First-principles data

Within DD-r²SCAN, a carbon substitutional next to the fluorine interstitial (C_Si–F_i) in Si (M_tot = 1 μ_B at q = 0, M_tot = 0 μ_B at q = -1, metastable state at q = -1) (remark: one charge is never the lowest (negative U); one charge would lose its carrier to a band) is found to have a total mass-weighted distortion ΔQ (0/-1) of 1.95 amu^½ Å and a largest atom displacement on changing charge state, 0/-1 of 0.31 Å.